Simulation summary

## Ta2Co3Ru3 (space group Fmmm)
r2SCAN results
formation enthalpy: -0.11 eV per atom

## Ti6CoSe2 (space group P-62m)
r2SCAN results
ab-plane electron-phonon resistivity at 300 K: 171.3 micro-ohm cm
ρc (phonon-limited, 300 K): 22.55 micro-ohm cm
electron-phonon coupling constant λ: 0.359
conduction-electron mean free path at 300 K: 3.778 nm